Simulation summary

When slip by 1/2[1-10] on (111) in AlAs (F-43m) (in the shuffle set, under 3% tensile strain along the plane's normal, counting the work against that constant stress) is calculated with HSE06 on r²SCAN geometries (remark: not checked against measurements), the unstable stacking fault energy (relaxed only along the normal) is 1242 mJ/m².

We ran r²SCAN-D4//ωB97X-D3(BJ) on the gas-phase dissociative ionization e⁻ + In(CH2Ph)Cl2 → In(CH2Ph)Cl⁺ + Cl + 2 e⁻ (remark: not checked against measurements) and found that its thermochemical threshold energy at 0 K is 10.55 eV.

We ran ωB97X-D3(BJ) on gaseous SiH2F(NsBu2)⁺ (doublet, cation of: (di-sec-butylamino)fluorosilane) and found that its Si-H distance (center to ligand) is 1.464 Å, its Si-F distance is 1.584 Å, its Si-N distance is 1.826 Å, its smallest F-Si-H angle is 111 degrees, its largest F-Si-H angle is 112 degrees and its F-Si-N angle is 104 degrees.

When copper cluster (n = 2) on a bare GaAs(110) substrate (lowest in energy among the heaped or upright isomers) is calculated with r²SCAN+rVV10 (remark: an atom lies within the surface), the shortest Cu-Cu distance within the cluster is 2.72 Å, the shortest distance to a surface As atom is 2.38 Å, the net Bader charge on the cluster is 0.37 e, the net Hirshfeld spin moment on the cluster is 0.0 μB and the adhesion energy against the free cluster frozen in this shape (positive if bound) is 3.63 eV.